First-principles data

Crystal; Space group; Case; Method; Result
Sc4PSe2S; P2/m; neutral Se-on-P antisite, 32-atom cell; DFT-PBEsol; density of states N(E) averaged over approximately E_F ± 0.4 eV 0.461 states/eV per atom
Sn3TaS8; P2/m, #10; -; HSEsol; density of states N(E) averaged over approximately E_F ± 0.4 eV 0.144 states/eV per atom
BiInSc4O; P2_1/m, #11; neutral V_Sc center (site 3 of 3), supercell size: 28 atoms; DFT-r2SCAN; density of states N(E) averaged over approximately E_F ± 0.4 eV 0.703 states/eV per atom
Ni2CoMo(100) slab; I4/mmm, #139; 8.7-Å-thick slab; DFT-HSE06; density of states N(E) averaged over approximately E_F ± 0.2 eV 0.546 states/eV per atom